Computed values

1. low-density amorphous InGaZnO4 (5.24 g/cm³), Ga atom (bonded to 4 O; 3.97 Å from the defect) at interstitial H (charge -1; as a hydroxyl; nearest metals Zn at 2.5 Å, In at 2.5 Å, In at 2.6 Å, Zn at 2.6 Å and In at 3.6 Å): r2SCAN meta-GGA (remark: not checked against measurements; a learned potential made the glass; metals trap two of the electrons, and in HSE06 such forms are almost never as stable as charge +1; includes a lasting rearrangement of the glass; without the cell's charged background, about 0.2 eV higher per unit of positive charge; with the core hole its sign may differ) initial-state chemical shift of the Ga 1s binding energy from its mean in the defect-free film -0.32 eV, initial-state Ga 1s core-level binding energy shift relative to the same atom in the defect-free structure 0.14 eV